Computed values

Q: What does GAM give for a neutral platinum vacancy (site 3 of 3) in Pt5Pd (P4/mmm) (24-atom cell)?
A: The density of states within about 0.4 eV of the Fermi level is 1.568 states/eV per atom.

Task: estimate the v2-sregTM result for Sb substituting for Al in B2 RuAl (Pm-3m) (25% Sb).
Answer: density of states within about 0.4 eV of the Fermi level 0.459 states/eV per atom

Task: estimate the WC result for Ru7Rh2Pt5 (P3m1).
Answer: density of states within about 0.4 eV of the Fermi level 1.205 states/eV per atom

Task: estimate the rMS-RPBEl result for ZrNbV4 (F-43m).
Answer: density of states within about 0.4 eV of the Fermi level 1.564 states/eV per atom

Q: What does DFT-PBEsol give for a neutral phosphorus vacancy (next to 1 Al and 3 In) in In2Al2N3P (Pm) (32-atom cell)?
A: The density of states within about 0.4 eV of the Fermi level is 0.127 states/eV per atom.

Q: What does HISS give for Nb2Sn3 (Cmce)?
A: The density of states within about 0.4 eV of the Fermi level is 0.419 states/eV per atom.

Q: What does DFT-HSE06 give for MgCdAgCu (F222)?
A: The density of states within about 0.4 eV of the Fermi level is 0.247 states/eV per atom.

Q: What does r2SCAN+SOC give for sulfur on the carbon site (site 2 of 2) in TiMoC (R3m) (1 in 8)?
A: The density of states within about 0.4 eV of the Fermi level is 0.678 states/eV per atom.

Task: estimate the r2SCAN-L result for TaPtCu4 (F-43m) (remark: doubtful: the average over energy may be far from the value at the Fermi level itself, and can even change the other way).
Answer: density of states within about 0.4 eV of the Fermi level 0.435 states/eV per atom

Task: estimate the r2SCAN+rVV10 result for a neutral scandium vacancy (6-fold site) in Sc5CSe4 (I4/m) (30-atom cell).
Answer: density of states within about 0.4 eV of the Fermi level 0.421 states/eV per atom

Q: What does optB88-vdW give for ScHf5N5 (P-1)?
A: The density of states within about 0.4 eV of the Fermi level is 0.329 states/eV per atom.

Q: What does DFT-PBEsol give for tungsten on the chromium site in CrTi3TaC5 (R3m) (1 in 4) (remark: doubtful)?
A: The density of states within about 0.4 eV of the Fermi level is 0.359 states/eV per atom, the net spin moment of the cell is 4.265 μB and the largest spin moment on one atom is 1.332 μB.

Q: What does DFT (LDA) give for selenium on the phosphorus site (next to 4 B) in InB3P4 (P-4m2) (25% Se)?
A: The density of states within about 0.4 eV of the Fermi level is 0.309 states/eV per atom.

Q: What does PBEsol+SOC give for neutral antisite sodium on the barium sublattice (site 1 of 2) in NaBa3Ta2O9 (P-3m1) (30-atom cell)?
A: The density of states within about 0.4 eV of the Fermi level is 0.700 states/eV per atom.

Q: What does DFT-HSE06 give for Ni3Cu2Al (P-3m1)?
A: The density of states within about 0.4 eV of the Fermi level is 0.416 states/eV per atom.

Q: What does DFT-HSE06 give for a neutral Co vacancy in NbCoP (P31m) (27-atom cell)?
A: The density of states within about 0.4 eV of the Fermi level is 0.489 states/eV per atom.

Q: What does MS0 give for Hf5Ge3 (P63/mcm)?
A: The density of states within about 0.4 eV of the Fermi level is 0.468 states/eV per atom.

Q: What does DFT-PBEsol give for bismuth on the antimony site in BaSbAs2 (C2/m) (1 in 8)?
A: The density of states within about 0.4 eV of the Fermi level is 0.190 states/eV per atom.

Q: What does DFT-HSE06 give for Au substituting for Mg (14-fold site) in BaMg6Al2 (P4/mmm) (4.17% Au)?
A: The density of states within about 0.4 eV of the Fermi level is 0.357 states/eV per atom.

Task: estimate the DFT-PBEsol result for indium on the palladium site in PtPd3Ga4 (R3) (1 in 12).
Answer: density of states within about 0.4 eV of the Fermi level 0.203 states/eV per atom

Q: What does DFT (LDA) give for bismuth on the silicon site in Mn5Si3-type Y5Si3 (1 in 12)?
A: The density of states within about 0.4 eV of the Fermi level is 0.693 states/eV per atom.

Q: What does DFT-PBEsol give for Al substituting for Fe in L12 FePd3 (Pm-3m) (12.5% Al)?
A: The density of states within about 0.4 eV of the Fermi level is 0.956 states/eV per atom, the spin polarisation near the Fermi level is -40.64 %, the net spin moment of the cell is 30 μB and the largest spin moment on one atom is 3.318 μB.

Task: estimate the DFT-HSE06 result for Ti2MoPd (Fm-3m).
Answer: density of states within about 0.4 eV of the Fermi level 0.392 states/eV per atom

Q: What does DFT-HSE06 give for ZrSn3S5BrTe2 (P1) (middle pair)?
A: The density of states within about 0.4 eV of the Fermi level is 0.205 states/eV per atom.

Task: estimate the DFT-r2SCAN result for W2Re2SSe7 (P1).
Answer: density of states within about 0.4 eV of the Fermi level 0.370 states/eV per atom

Q: What does HISS give for YSc2Al (P4/mmm)?
A: The density of states within about 0.4 eV of the Fermi level is 0.994 states/eV per atom.

Q: What does DFT-PBEsol give for Sn2Si5C6Ge (P1)?
A: The density of states within about 0.4 eV of the Fermi level is 0.097 states/eV per atom.

Q: What does DFT-r2SCAN give for silicon on the cobalt site in PtCoO2 delafossite (1 in 7)?
A: The density of states within about 0.4 eV of the Fermi level is 0.399 states/eV per atom.

Task: estimate the DFT-r2SCAN result for iron on the titanium site (site 2 of 2) in Ni3Ti-type TiPt3 (1 in 8).
Answer: density of states within about 0.4 eV of the Fermi level 0.509 states/eV per atom, spin polarisation near the Fermi level -15.24 %, net spin moment of the cell 5.117 μB and largest spin moment on one atom 3.659 μB

Task: estimate the DFT-r2SCAN result for Ni substituting for Ag in PtAg3 (Pm-3m) (1 in 24).
Answer: density of states within about 0.4 eV of the Fermi level 0.340 states/eV per atom, spin polarisation near the Fermi level -16.29 %, net spin moment of the cell 1.113 μB and largest spin moment on one atom 0.921 μB

Q: What does DFT-r2SCAN give for a neutral cobalt vacancy (next to 6 Al and 2 Ti) in TiCo6Al5 (Cmmm) (36-atom cell)?
A: The density of states within about 0.4 eV of the Fermi level is 0.479 states/eV per atom.

Task: estimate the r2SCAN+SOC result for Ca2ScPt7P3 (I-4m2).
Answer: density of states within about 0.4 eV of the Fermi level 0.308 states/eV per atom